Pb2SSe in P4/nmm was studied in rev-vdW-DF2, where its V/N equals 27.9 A^3/atom.